formula	symmetry	method	net moment [μB/atom]
CsLaSe<sub>2</sub>	R-3m	r²SCAN+rVV10	0.0
Hf(SeO<sub>3</sub>)<sub>2</sub> (hafnium selenite)	C2/m	r²SCAN+rVV10	0.0